First-principles data

Crystal; Symmetry; Case; Method; G0W0 quasiparticle band gap with an HSE06 starting point [eV]; G0W0/HSE06 lowest spin-allowed direct bandgap [eV]; CBM exchange splitting (G0W0, HSE06 starting point) [eV]; Exchange splitting of the valence band maximum from G0W0 on top of HSE06 [eV]; measured
KZnCrO3; #160; start: HSE06; G0W0 from HSE06; 4.18; 4.37; 0.03; 0.19; -
rock-salt MnO; -; start: HSE06; G0W0 from HSE06; 3.72; 4.32; 0.00; 0.00; band gap = 3.6 eV (manganosite)
Ag3Ni2F7; #12; start: HSE06; G0W0 from HSE06; 4.30; 4.40; 0.05; 0.00; -
NaFe2F6; #1; start: HSE06; G0W0 from HSE06; 3.89; 5.88; 2.00; 2.29; -
CrAsO4; I41md; start: HSE06; G0W0 from HSE06; 2.60; 3.26; 0.00; 0.00; -
CdNiF4; #13; start: HSE06; G0W0 from HSE06; 6.38; 6.41; 0.00; 0.00; -
tetragonal perovskite KCrF3; -; start: HSE06; G0W0 from HSE06; 5.38; 5.39; 0.00; 0.00; -
MnF2; #164; start: HSE06; G0W0 from HSE06; 6.95; 7.01; 0.61; 3.14; MnF2 (rutile, P42/mnm): band gap = 9.0 eV